DFT results

| Compound | System | Functional | Remark | Result |
|---|---|---|---|---|
| Ti at the Σ11 (113)[1-10] symmetric tilt grain boundary in fcc Al | substituting for Al 1.3 Å from the boundary plane, one solute atom per 0.93 nm² | DFT (r2SCAN) | this method missed its lab check; may depend on the cell's size | E_seg vs. substitutional solute in bulk Al (E_seg < 0: segregation favored) 0.23 eV |
| Cu at the coincidence interface of Al(111) with Al2-terminated α-Al2O3(0001) | one solute atom per 0.83 nm², matched at 3:1 surface cells, rotated by 30°, Al2O3 strained by 2.8% and 2.8% | DFT (r2SCAN) | not checked against measurements; an idealized interface, with no sites tried inside the Al2O3; the interface's composition is only metastable | segregation energy at the most stable site, relative to a substitutional site in bulk Al (negative = favorable segregation) -0.09 eV |